Calculated properties

We ran r2SCAN+rVV10 on CrVSe3 (R-3) and found that its volume is 19.8 Å³/atom.
When HgAg2GeSe2S2 (C2) is calculated with r²SCAN, the volume is 24.6 Å³/atom.
When SnTl3K3O8 (R-3m) is calculated with HSEsol, the volume is 15.8 Å³/atom.
When Sc3SbO (Pm-3m) is calculated with r2SCAN+rVV10, the volume is 17.2 Å³/atom.